Computed values

According to DFT-r2SCAN, monoclinic SrNi3ZnAl [No. 10] has an enthalpy of formation of -0.25 eV atom⁻¹.

According to DFT-HSE06, trigonal GaB2P3 [No. 156] has an enthalpy of formation of -0.24 eV atom⁻¹.

At the rMS-RPBEl level, rhombohedral LaCuZn2 [No. 160] (remark: doubtful: it includes the strain energy of another functional's geometry) shows an enthalpy of formation of -0.26 eV atom⁻¹.

At the DFT-PBEsol level, trigonal Ba2CdO3 [No. 164] (remark: doubtful: two programs disagree under PBEsol) shows an enthalpy of formation of -2.02 eV atom⁻¹.

At the r2SCAN+SOC level, tetragonal CaLa2Zn3 [No. 123] (remark: doubtful: it includes the strain energy of another functional's geometry) shows an enthalpy of formation of -0.30 eV atom⁻¹.

At the r2SCAN+SOC level, trigonal Zr3AlCN [No. 164] shows an enthalpy of formation of -1.16 eV atom⁻¹.

At the DFT-PBEsol level, RbScSe2 [R-3m] shows an enthalpy of formation of -1.61 eV atom⁻¹.

According to SOGGA, Ta3ZrC4 [Pmmm] has an enthalpy of formation of -0.75 eV atom⁻¹.

At the PET-OMat-S (machine-learned potential) level, orthorhombic ordered Cs0.5Rb0.5K0.75Na0.25S [No. 42] shows an enthalpy of formation of -1.02 eV atom⁻¹.

According to DFT (LDA), tetragonal Sc3Ru2Cu [No. 123] (remark: doubtful: it includes the strain energy of another functional's geometry) has an enthalpy of formation of -0.49 eV atom⁻¹.

At the WC level, monoclinic Cs2H2SSe [No. 6] (remark: doubtful: it includes the strain energy of another functional's geometry) shows an enthalpy of formation of -0.76 eV atom⁻¹.

At the DFT-PBEsol level, orthorhombic ordered Y2Se1.5S1.5 [No. 26] shows an enthalpy of formation of -2.03 eV atom⁻¹.

At the PBEsol+D3(BJ) level, orthorhombic Cd3SSe2 [No. 71] (remark: doubtful: it includes the strain energy of another functional's geometry) shows an enthalpy of formation of -0.49 eV atom⁻¹.

According to DFT-PBEsol, monoclinic Nb6C5 has an enthalpy of formation of -0.70 eV atom⁻¹.

At the DFT (LDA) level, tetragonal NaCd2InSe4 [No. 121] shows an enthalpy of formation of -0.64 eV atom⁻¹.

At the DFT-HSE06 level, rhombohedral Zr2GaN [No. 166] shows an enthalpy of formation of -1.22 eV atom⁻¹.

According to DFT-r2SCAN, orthorhombic KLi2SbSe2S2 [No. 42] has an enthalpy of formation of -1.00 eV atom⁻¹.

According to DFT-r2SCAN, SbGaF6 [R-3] has an enthalpy of formation of -2.60 eV atom⁻¹.

At the BLYP level, rhombohedral SrBi2HfO6 [No. 146] (remark: doubtful: it includes the strain energy of another functional's geometry) shows an enthalpy of formation of -2.27 eV atom⁻¹.

According to RPA@PBEsol, cubic TaRuFe4 [No. 216] (remark: doubtful: it includes the strain energy of another functional's geometry) has an enthalpy of formation of -0.03 eV atom⁻¹.

At the DFT-PBEsol level, rhombohedral IrCo4 [No. 166] shows an enthalpy of formation of 0.09 eV atom⁻¹.

According to DFT-HSE06, trigonal ordered Ga0.75Al0.25As [No. 156] (remark: doubtful: it includes the strain energy of another functional's geometry) has an enthalpy of formation of -0.50 eV atom⁻¹.

According to DFT-PBEsol, cubic AlNbO4 [No. 216] has an enthalpy of formation of -2.79 eV atom⁻¹.

According to rVV10, trigonal NbPt2S2Se4 [No. 156] has an enthalpy of formation of -0.54 eV atom⁻¹.

According to SCAN, rhombohedral LiAgPb2I6 [No. 146] (remark: doubtful: it includes the strain energy of another functional's geometry) has an enthalpy of formation of -0.86 eV atom⁻¹.

According to OFR2, tetragonal Hf2MoRu [No. 123] has an enthalpy of formation of -0.40 eV atom⁻¹.

At the r2SCAN-L level, hexagonal Mo2Co3Cu [No. 187] (remark: doubtful: it includes the strain energy of another functional's geometry) shows an enthalpy of formation of 0.25 eV atom⁻¹.

According to DFT-HSE06, tetragonal Cd2SnPbAs4 [No. 121] has an enthalpy of formation of -0.11 eV atom⁻¹.

At the DFT-HSE06 level, Y3Sc3RhSi2 [P-62m] (remark: doubtful: it includes the strain energy of another functional's geometry) shows an enthalpy of formation of -0.76 eV atom⁻¹.

At the DFT-PBEsol level, AlGa3GeO8 [Cm] shows an enthalpy of formation of -2.12 eV atom⁻¹.

At the LAK level, monoclinic ordered LiMgIn0.5Ga0.5O3 [No. 5] (remark: doubtful: it includes the strain energy of another functional's geometry) shows an enthalpy of formation of -2.42 eV atom⁻¹.

At the SevenNet-l3i5 (machine-learned potential) level, trigonal Mn2OsC6As6 [No. 162] shows an enthalpy of formation of 1.33 eV atom⁻¹.